Calculated properties

| compound | space group | system | theory | remark | result |
|---|---|---|---|---|---|
| GeSiO4 | No. 65 | (100)-oriented surface, t_film = 12.3 Å | GGA-PBEsol | doubtful: it includes the strain energy of another functional's geometry | surface energy γ 1.3 J/m² |
| BiSb5Se2Te7 | No. 8 | two-dimensional crystal, 1L | DFT-LDA | doubtful | E_vac − E_CBM 4.6 eV |
| PtCdPb | - | (110) surface slab, approx. thickness 9 Å, Ag instead of the outermost Cd | revPBE | - | electron work function 4.2 eV |
| CuTi2S4 | No. 141 | - | GGA-PBE | doubtful | density of states N(E) averaged over approximately E_F ± 0.4 eV 0.459 states/eV per atom |
| wurtzite AlP | P63mc | (10-10) surface, 6.7 Å film | AM05 | - | E_vac − E_CBM 3.9 eV |
| NiCu | C2/m | (100) surface, 12.1 Å film | GGA-PBEsol | - | density of states N(E) averaged over approximately E_F ± 0.2 eV 1.129 states/eV per atom; degree of spin polarisation around E_F -49.46 %; maximum spin magnetic moment on a single atom 0.349 μ_B |
| WSeTe | - | neutral Se vacancy in a sheet, 36-atom cell | GGA-PBEsol | - | vertical distance between the top and bottom atoms 3.705 Å; average outward displacement of the defect's nearest neighbors -0.074 Å; largest displacement of a host atom 0.186 Å |
| Ni2GeSi | P21 | (100) surface, 9.2 Å film | GGA-PBEsol | - | surface energy γ 0.8 J/m² |